First-principles data

Compound & Symmetry & Case & Method & Remark & Lattice thermal conductivity at 300 K with defect scattering from the mass difference only [W/(m·K)] & Lattice thermal conductivity κ$_{L}$ at 300 K including only the force-constant perturbation of the defect [W/(m·K)] \\
\hline
diamond-cubic Ge & Fd-3m & Te on Ge's site, charge +1, 1 unpaired electron, no free-carrier scattering, 1e20 defects/cm³ & r2SCAN + T-matrix and Boltzmann transport & this method missed its lab check on dopants that give free carriers; leaves out scattering by the defect's spin or reorientation; sensitive to a small gap between the defect's levels & 51.2 & 42.0 \\
B3 aluminum arsenide & - & Ni replacing Al, defect conc. 1E20/cm³, zero charge, 3 unpaired e⁻ & HSE06 (partly with r2SCAN force constants) + T-matrix and Boltzmann transport & the same calculation in r2SCAN missed its lab check; leaves out scattering by the defect's spin or reorientation & 73.2 & 57.7 \\